Ir(100) with adsorbed CH₄ | detailed balance with unit sticking on optB88-vdW//rev-vdW-DF2 (remark: the same calculation in rev-vdW-DF2 missed its lab check on binding energies) | lg(k_des/s⁻¹) at T = 200 °C: 10.8 | lg(k_des/s⁻¹) at T = 300 °C: 11.0 | lg(k_des/s⁻¹) at T = 400 °C: 11.1
C-substituted AlSb (F-43m, Sb-site dopant fraction 6.25%, dopant concentration 1.1×10²¹ cm⁻³), periodic array of neutral dopants, at the undoped r2SCAN+rVV10 lattice, no spin-orbit coupling | HSE06 on r2SCAN geometries (remark: this method missed its lab check) | conductivity effective mass of the undoped host with the same number of holes in the rigid-band model: 0.437 m_e | unscreened plasma energy Ep for an equal density of holes in the frozen band structure of the undoped crystal: 1.84 eV
interstitial O in amorphous In-Ga-O with an In/Ga atomic ratio of 2/1, at a site where it rests at charge 0 as a peroxide ion, with O bonded to Ga at 2.07 Å, In at 2.31 Å, In at 2.55 Å, and O bonded to In at 2.14 Å, In at 2.19 Å, Fermi level at the conduction band minimum, against ½O2 | r2SCAN meta-GGA (remark: a learned potential made the glass; not checked against measurements, and a related check on crystals missed; one site in one model) | formation energy in charge state -2: -0.62 eV
OH-terminated m-HfO₂(-111) (terminal OH: 2.3 nm⁻², bridging OH: 2.3 nm⁻²), C atom (in C4H12N2Sn; bonded to 3 H and N; one of 4 alike) of the adsorbed product of the step O-H* + O-Sn(NMe2)3* → (O)2Sn(NMe2)2* + HNMe2 (earlier: Sn(NMe2)4 binds at O-H and loses NMe2 as HNMe2), coverage 0.76 per nm² | r2SCAN on r2SCAN+rVV10 geometries (remark: the product may have lower forms) | atoms-in-molecules (AIM) charge on C in the ground state: 0.28 e | Bader charge on C in the core-hole state, including the charge of the hole: -0.81 e | Bader electron gain ΔN of the adsorbate in response to core ionization (overestimates the transferred charge): 0.18 | difference between the highest and lowest initial-state C 1s shifts of like atoms: 0.35 eV
interstitial H near the interface of amorphous Y2O3 on amorphous SiO2, 1.3 Å into the amorphous SiO2 from interface 1, bonded to 1 O at charge +1, bonded to 1 Si at charge -1, Fermi level at the VBM of amorphous Y2O3, against H2 molecules | HISS (remark: one site in one model; not checked against measurements) | defect formation energy in charge state +1: -3.58 eV | defect formation energy in charge state 0: 2.49 eV
2H-AlN, Pt_{Al}, charge +1, 2 unpaired electrons, no free-carrier scattering, 1e20 defects/cm³, 300 K, relaxation-time approximation | HSE06 (partly with r2SCAN force constants) + T-matrix and Boltzmann transport (remark: the same calculation in r2SCAN missed its lab check on dopants that give free carriers; the defect's scattering is probably a little low; leaves out scattering by the defect's spin or reorientation) | frequency up to which the spectral thermal conductivity integrates to 50% of κ_lat: 6.7 THz | phonon mean free path Λ corresponding to a normalized cumulative thermal conductivity of 50%: 56 nm
(2×1)-reconstructed Si(100) surface with each dimer atom capped by a single Cl, etch step Cl2(g) → Cl (held as an anion, near the surface but with no covalent bond to it) + Cl (on the site's neighbour Si and the site's own Si), with the surface's Si-Si (the named bond) parted (the first reaction of Cl2 near the Si-Si back bond of (*Ge)(*Si)SiCl2; once the site has reacted with 1 Cl2; Ge in place of one of the site's Si neighbours), 1.18 nm² cell | transition-state theory on RPBE//r2SCAN+rVV10 (remark: r2SCAN+rVV10 missed its lab check on barriers; another bond may react more easily; includes the strain of a crowded layer) | common logarithm of the rate in s⁻¹ per empty site for crossing the barrier from the gas at 1 Torr and 25 °C: -23.6 | common logarithm of the rate in s⁻¹ per empty site for crossing the barrier from the gas at 1 Torr and 250 °C: -12.3 | common logarithm of the rate in s⁻¹ per empty site for crossing the barrier from the gas at 1 Torr and 600 °C: -6.2
hexagonal Ti₃SiC₂ (space group P6₃/mmc), Znᵢ diffusion | PBEsol on r2SCAN geometries (remark: not checked against measurements) | barrier to migration parallel to the (001) plane: 0.19 eV | upper bound on the migration barrier for three-dimensional diffusion: 7.32 eV | highest saddle-point energy along the Zn diffusion path relative to bulk Zn: 1.47 eV
SiF₂ on Si-terminated HfSi(210) (b < c < a setting) | rev-vdW-DF2 | minimum Si(ads)-Si(surf) bond distance: 2.54 Å | nearest surface Hf distance from adsorbate Si: 2.60 Å | nearest surface Hf distance from adsorbate F: 2.26 Å | max. F-Si bond length (adsorbate): 1.76 Å
cyclo[C(CH₂CH₃)(SiCl)CHCHCHCH]* → cyclo[C(CH₂CH₃)(Si)CHCHCHCH]* + Cl* on Co/Si-terminated CoSi₂(110) | rev-vdW-DF2 | breaking Si-Cl bond distance at the TS: 2.83 Å | abs(ν_imag) at the TS, rigid slab: 54 cm^-1 | q_Bader(ads) at the TS: -0.32 e | ΔE_ZPE‡ for the forward reaction: -0.02 eV
Pb on Mo's site in free-standing monolayer 2H-MoS2 | r2SCAN+rVV10 (remark: such values missed their lab check) | (-/2-) level relative to the valence band maximum: 1.88 eV | (-/2-) level's depth below the conduction band minimum: -0.11 eV | absolute (-1/-2) transition level (vacuum level = 0): -4.28 eV
α-PdCl₂, (110) surface, reaction Pd* + 2 Cl* + CH3OH(g) → Pd vacancy + PdCl(OCH3)(g) + HCl(g) at a top Pd atom (originally bonded to 4 Cl), 1.55 nm² cell | rev-vdW-DF2//r2SCAN+rVV10 (remark: r2SCAN+rVV10 missed its lab check on which materials etch) | overall reaction energy per atom removed: 5.06 eV
corundum (Al₂O₃), Zr_{Al}–F_{O}, in its lowest form at each charge | HSE06 hybrid DFT (remark: the spin is unsure; the supercell may bias an open shell's anisotropy; not checked against measurements) | CTL (0/-1) referenced to the valence band edge, cell volume changed hydrostatically by -1.5%: 6.638 eV | CTL (0/-1) referenced to the valence band edge, cell volume changed hydrostatically by +1.5%: 6.675 eV | defect level E(0/-1) − Ev, (001) biaxial strain of -2%: 6.944 eV | CTL (0/-1) from the valence band edge at -1% strain, [100] uniaxial loading, most favourable orientation: 6.694 eV | CTL (0/-1) from the valence band edge at +1% strain, [100] uniaxial loading, most favourable orientation: 6.584 eV
a-InGaZnO (In:Ga:Zn = 4:2:3), O atom (bonded to 3 In and 1 Zn; 2.55 Å from the defect) at an O vacancy holding one H (charge -1; as H on metal; the missing O was bonded to 3 In and 1 Zn; nearest metals In at 2.0 Å, In at 2.0 Å, Zn at 2.3 Å, In at 2.7 Å and Zn at 3.2 Å) | r2SCAN meta-GGA (remark: such values missed their lab check; a learned potential made the glass; it may ionize in a larger cell; metals trap two of the electrons, and in HSE06 such forms are almost never as stable as charge +1) | ¹⁷O quadrupole coupling C_Q (eQV_zz/h): 2.52 MHz | EFG asymmetry parameter η: 0.43
nucleophilic cleavage by F⁻ of the Si–N bond in the Si(NH₂)₃-NH₂ cluster model of Si3N4 in aqueous media, 3 further explicit waters, etchant at 1 mol/L, associative path | ωB97M-V/SMD//B3LYP-D4 (remark: this method missed its lab check) | electronic energy of the adduct (third intermediate) referenced to the infinitely separated reactants: -35.5 kJ/mol
uncovered (0001) face of ruthenium, band of the antisymmetric N-C stretch of CH3 bonded to N (mixed with the rock of CH3 bonded to N; the lower in wavenumber of 2 such; one mode per cell) at the reacting site after the step Hf(NMe2)4 → Hf(NMe2)3* + NMe2*, 1.0 nm² cell | rev-vdW-DF2 (remark: the product may have lower forms) | ⟨d⟩ of the stretching bonds: 1.470 Å
α-cristobalite SiO₂(101) with OSiMe3 and OH coverages of 2.4 and 2.4 nm⁻², F atom (in F3S; bonded to S; F-S 1.73 Å; one of 2 alike) of reacted SF4 (split into CH3F3S (with CH3 from the slab, with no bond to the surface) and F (on Si)), coverage 0.61 per nm² | HSE06 ΔSCF on r2SCAN+rVV10 geometries (remark: not checked against measurements; one of several forms of this termination; other products may be lower) | F 1s binding energy shift with respect to the mean F bonded to S in the free SF₄ molecule (4 atoms): -4.03 eV
cubic AlAs (space group F-43m), As-on-Al substitution in the As core of the 90° partial dislocation (Shockley type), Burgers vector 1/6⟨112⟩, line along ⟨110⟩, glide plane (111), core structure: glide set, with the double-period reconstruction, one defect per 16.1 Å of line | HSE06 on r2SCAN geometries (remark: not checked against measurements) | lowest-formation-energy charge state in the dislocation core, EF at midgap: 0.00 e | ground-state charge of the defect in bulk material away from the dislocation, EF at the middle of the band gap: 1 e | core-site defect level (0/-1) above bulk Ev: 1.06 eV | core-site defect level (-1/-2) above bulk Ev: 1.15 eV | (+2/+1) transition level above the bulk valence band maximum for the defect in bulk material: 0.69 eV | (+1/0) transition level above the bulk valence band maximum for the defect in bulk material: 1.13 eV
cleavage of the In–N bond by H₃PO₄ in water for the InCl₂(H₂O)-NHIn(OH)₂(H₂O) cluster model of InN, 3 further explicit waters, etchant at 1 mol/L, a path on which the metal first binds the new group | ωB97M-V/C-PCM//B3LYP-D4 (remark: this method missed its lab check; the metal has fewer neighbors than in many solids, so may react far more easily than its film; the metal may hold too few waters; ωB97M-V's barriers on metals are below measured ones; forms with a further bridge, which can be much lower, were left out) | ΔG‡(25 °C, largest rise from reactants or any earlier minimum): 67.2 kJ/mol | log₁₀(k_TST/s⁻¹) per bond (25 °C, [etchant] = 1 M): 1.0
unmodified RuAl (110) surface, ordered monolayer of C6H6O (R-OH → RO* + ½ H2, R = phenyl), 3.19 molecules per nm², 2 per cell | rev-vdW-DF2 (remark: this kind of calculation missed its lab check; r2SCAN+rVV10's magnetism here may be an artefact; such changes were mostly too negative; a ring has leant over, and binds through its carbons) | work function change upon coating: -1.26 eV
galena (PbS) (space group Fm-3m), interstitial W | r2SCAN+rVV10 with HSE06 band edges (remark: a lower state may be missing; spin-orbit coupling matters here, and is left out; less sure for a partly filled d or f shell; a charge may not be stable; an unsure finite-size correction; this method missed its lab check) | (6+/5+) level relative to the valence band maximum: 0.07 eV | (6+/5+) level's depth below the conduction band minimum: 0.73 eV
thermal ALD of Mo on Mo(111) from MoCp(CO)2(NO), then O3, doses: 10 Pa for 2 s then 100 Pa for 10 s, with 5 s purges | a mean-field microkinetic model on r2SCAN+rVV10//rev-vdW-DF2 (worse than guessing on published processes) (remark: this model missed its lab check; the growth of metal is probably false, as such processes give oxides; the precursor already loosens a ligand as it lands; the model has no sink for the precursor's carbon, so any that stays limits growth; no sign that the precursor is stable; saturation is unsure, as dense layers rebuild the surface) | atomic layer deposition window, upper temperature (scanned 50–400 °C): 400 °C
a-InGaZnO (In:Ga:Zn = 1:2:1), metal atom (of those within 4 Å) whose 1s level changes most at an O vacancy (charge +2) | HSE06 ΔSCF on r2SCAN geometries (remark: not checked against measurements; a learned potential made the glass; some sites include a lasting rearrangement of the glass) | Zn 2p ΔBE spread (1σ over the 12 selected sites that are Zn): 0.36 eV
hexagonal NbSi₂ (space group P6₂22), self-supporting film (orientation (10-11), thickness 1.13 nm), 29 atomic layers, both faces Si-terminated and cut 0.67 Å above the next Si layer, 300 K, current along [11-2-3] | PBEsol + non-self-consistent spin-orbit coupling on rescaled r2SCAN geometries (remark: not checked against measurements; partly reconstructed from the ideal cut) | Sharvin conductance per unit width: 3.63 G₀/nm | ballistic conductance normalised to cross-sectional area: 0.249 ×10¹⁵ S/m² | area-normalized ballistic conductance relative to bulk: 0.660 | fraction of bulk conductivity at the same constant scattering time: 0.317
bare (0001) surface of hexagonal La₂O₃, etch step *La + *OH + HBr(g) → *La-Br + H2O(g) (HBr turning OH into H2O; once the site has reacted with 1 HBr), 1.20 nm² cell | rev-vdW-DF2//r2SCAN+rVV10 (remark: not checked against measurements; other bonds change too) | reaction energy ΔE at the most favourable site found (isolated reactants to isolated products): -0.60 eV
a single Ga adatom on Cu(110) | transition-state theory on PBEsol with r2SCAN+rVV10's prefactor (remark: the same calculation in r2SCAN+rVV10 missed its lab check on barriers) | site-to-site jump frequency per path along the easiest direction at 25 °C: 9.9e+07 s⁻¹ | site-to-site jump frequency per path along the easiest direction at 100 °C: 7.4e+08 s⁻¹ | site-to-site jump frequency per path along the easiest direction at 250 °C: 7.4e+09 s⁻¹ | site-to-site jump frequency per path along the easiest direction at 400 °C: 2.6e+10 s⁻¹
cubic C (space group Fd-3m), v_{C}–Si_{C}, charge 0, spin 1, about D3d symmetry, nucleus: Si with 6 C at 1.98 to 1.99 Å, part of the defect, 1.98 Å from the atom with the most spin | DD-PBE0 on HSE06 geometries (remark: the isotropic part lacks core polarization) | ²⁹Si isotropic hyperfine coupling constant: 79.6 MHz | ²⁹Si anisotropic HFCC A_aniso (A∥ = A_iso + 2A_aniso): -1.46 MHz
ordered Hf₀.₅Zr₀.₅O₂ (space group Pc), Ga_{Hf}–C_{O}, polar orthorhombic phase, Hf and Zr in alternate (001) planes, charge 0, spin 1/2, on the O site with 2 Hf and 1 Zr at a mean 2.11 Å, about C1 symmetry, nucleus: Zr with 7 O at 2.08 to 2.24 Å, 3.1 Å from the atom with the most spin | DD-PBE0 on HSE06 geometries (remark: this charge is never the stable one) | quadrupole interaction constant eQV_zz/h for zirconium-91: -34.6 MHz | local spin population from Voronoi analysis: 0.011 electrons
surface-hydroxylated anatase TiO₂(001) (4.7 OH_t/nm²), F atom (bonded to Ti of the surface; one of 2 alike) of reacted NF3 (split into NO (with O from the slab, with no bond to the surface) and 3 × F (on Ti)), coverage 0.78 per nm² | r2SCAN on r2SCAN+rVV10 geometries (remark: the real surface's full reconstruction is left out; other products may be lower) | atoms-in-molecules (AIM) charge on F in the ground state: -0.65 e | Bader charge on F in the core-hole state, including the charge of the hole: 0.02 e | Bader electron gain ΔN of the adsorbate in response to core ionization (overestimates the transferred charge): 0.34 | difference between the highest and lowest initial-state F 1s shifts of like atoms: 0.24 eV
TiN(111)/o-Hf₀.₅Zr₀.₅O₂/TiN(111) capacitor, O atom (bonded to 2 Hf at 2.06 to 2.11 Å and 1 Zr at 2.07 Å; 2.4 Å from the defect's centre; 3.6 Å into the orthorhombic Hf0.5Zr0.5O2 from the electrode's outer plane that the polarization points away from) at F on O's site (1.4 Å outside the electrode's outer plane that the polarization points away from) in a stack | PBEsol ΔSCF on r2SCAN geometries (remark: atoms' shifts narrowly missed their lab check; one small model of the interface; atoms move off their sites; the stack's own moments are left out) | change in the same atom's O 1s binding energy on introducing the defect: -0.10 eV | O 1s core-level shift in the initial-state approximation, with respect to the same atom in the absence of the defect: -0.20 eV | O 1s chemical shift due to final-state effects, relative to the same atom in the defect-free system: 0.10 eV
amorphous In-Ga-Zn oxide (In:Ga:Zn = 5:1:6), O atom (bonded to 2 In and 1 Ga; 3.86 Å from the defect) at an O vacancy (charge 0; the missing O was bonded to 2 In and 2 Zn; nearest metals In at 1.7 Å, Zn at 1.7 Å, In at 2.4 Å, Zn at 2.7 Å and Zn at 3.1 Å) | r2SCAN meta-GGA (remark: such values missed their lab check; a learned potential made the glass) | ¹⁷O quadrupole coupling C_Q (eQV_zz/h): 4.07 MHz | EFG asymmetry parameter η: 0.70
[AgBr(H₂O)₂] dissolved in water, distorted T-shaped, singlet | B3LYP-D4/C-PCM with no outer waters | highest harmonic vibrational frequency: 3840 cm^-1